Calculated properties

Formula & Symmetry & Functional & Remark & E_form [eV per atom] \\
\hline
K2TeBr6 & I4/m & PET-MAD-S 1.6 (machine-learned potential) & - & -1.29 \\
Ni8Bi2P & Immm & DFT (PBEsol) & - & -0.09 \\
Au3NbS3Se & R3m & LAK & doubtful: it includes the strain energy of another functional's geometry & -0.43 \\
TaNbCo4 & F-43m & vdW-DF2 & - & -0.18 \\
Bi4GeSe3 & P2/c & DFT (r2SCAN) & - & -0.08 \\
Cs2SrTe2O8 & R-3m & hybrid DFT (HSE06) & - & -1.56 \\
NbNi2Si3 & R3m & PET-OMat-S (machine-learned potential) & - & -0.35 \\
Sc4RuNi2Zn & R-3m & hybrid DFT (HSE06) & - & -0.55 \\